1. O vacancy with added 2 F near the interface of amorphous Al2O3 on SnO(001), 2.7 Å into the SnO from interface 1: HSE06+D3(BJ) (remark: one site in one model; shallow levels aren't counted; its depth differs with its charge) stable charge state q for E$_{F}$ anywhere in the SnO band gap 0.00 e